Calculated properties

Calculations on the reaction MoHCp(CO)* → MoH(CO)* + (Cp)* on Mo(110) with harmonic transition-state theory on rev-vdW-DF2 (remark: this method missed its lab check on barriers; the barrier may be too low, as DFT didn't follow the whole path; a much lower path may exist) yield a base-10 logarithm of the forward reaction rate constant in s⁻¹ at 200 °C of -3.9, a base-10 logarithm of the forward reaction rate constant in s⁻¹ at 300 °C of -1.1, a base-10 logarithm of the forward reaction rate constant in s⁻¹ at 400 °C of 0.8 and a base-10 logarithm of the per-site reverse rate constant in s⁻¹ at 300 °C and unit coverages of 0.8. Calculations on the reaction cyclo[C(CH2CH3)CH2CH2CH2CHCH]* → cyclo[C(CH2CH3)CH2CH2CHCHCH]* + H* on Ru(0001) with harmonic transition-state theory on RPBE//rev-vdW-DF2 yield a base-10 logarithm of the forward reaction rate constant in s⁻¹ at 200 °C of 9.4, a base-10 logarithm of the forward reaction rate constant in s⁻¹ at 300 °C of 10.1, a base-10 logarithm of the forward reaction rate constant in s⁻¹ at 400 °C of 10.7 and a base-10 logarithm of the per-site reverse rate constant in s⁻¹ at 300 °C and unit coverages of 6.7.